MgZrN2 (space group R-3m) was studied in DFT (r2SCAN), where its theoretical band gap equals 1.44 eV.

monoclinic Ba2ZnB2O6 (space group C2/m) was studied in hybrid DFT (HSE06), where its theoretical band gap equals 5.70 eV.

ZrZnO$_3$ (space group R3c, rhombohedral) was studied in DFT (r2SCAN), where its theoretical band gap equals 4.38 eV.

Within hybrid DFT (HSE06), alpha-W$_2$HfO$_8$ is found to have a theoretical band gap of 5.52 eV.

Within evGW0, BaGeF$_6$ (space group R$\bar{3}$m, rhombohedral) is found to have a theoretical band gap of 11.71 eV.

AlMg$_2$CuTe$_4$ (space group I$\bar{4}$, tetragonal) was studied in HSEsol, where its theoretical band gap equals 2.55 eV.

Mg$_3$Ca$_3$Te$_2$O$_{12}$ (space group Ia$\bar{3}$d, cubic) was studied in DFT (r2SCAN), where its theoretical band gap equals 3.92 eV.

Sc$_2$Co$_2$Mg$_3$O$_8$ (space group C2/m, monoclinic) was studied in hybrid DFT (HSE06), where its theoretical band gap equals 4.18 eV.

Within DFT (r2SCAN), NbSbO$_4$ (space group Cc, monoclinic) is found to have a theoretical band gap of 2.96 eV. In the lab, NbSbO4 (Pna21) shows a band gap of 3.12 eV (powder).

LiWO3 (space group P-1) was studied in hybrid DFT (HSE06), where its theoretical band gap equals 2.22 eV.

Within DD-r²SCANH with spin-orbit coupling, Ba2SiTe2S2 (space group P21/m) is found to have a theoretical band gap of 2.68 eV.

Within hybrid DFT (HSE06), InBiLa$_2$N$_2$ (space group P6$_3$mc, hexagonal) is found to have a theoretical band gap of 0.15 eV.

Within DFT (r2SCAN), ZrGa2 (space group Imma) is found to have a theoretical band gap of 0.00 eV.

NaBaZrSbO6 (space group P42/mmc) was studied in hybrid DFT (HSE06), where its theoretical band gap equals 5.07 eV.

Within an optimally tuned hybrid with spin-orbit coupling, Ga$_2$BeSiN$_4$ (space group I$\bar{4}$, tetragonal) is found to have a theoretical band gap of 5.26 eV.

Within hybrid DFT (HSE06), PbSiO$_3$ (space group P2/c, monoclinic) is found to have a theoretical band gap of 4.19 eV.